Calculated properties

compound	space group	system	functional	density of electronic states g(E) within roughly 0.2 eV on either side of the Fermi level [states/eV per atom]	spin polarization near the Fermi level [%]	maximum atom-resolved spin moment [μB]
CoFe	Cmme, orthorhombic	(010) slab, film thickness 7.9 Å	DFT-PBE	1.155	-65.59	2.635